Compound  Case  Theory  Remark  Transition-state energy referenced to the reactants at infinite separation [eV]  Transition-state energy relative to the adsorbed state [eV]
amorphous SiO2 with 4.1 OH per nm²  reaction [CHO2]* + HfCl4 → Cl* + [CHO2]HfCl3 at a full inhibitor layer of HCOOH (bound by HCOOH + OH* → CHO2* + H2O; 4.1 per nm²), less one molecule per cell,, 1.45 nm² cell  rev-vdW-DF2//r2SCAN+rVV10  not checked against measurements; an unconfirmed saddle; one patch of a glass that a learned potential made; the slab has a lower form  -0.15  0.74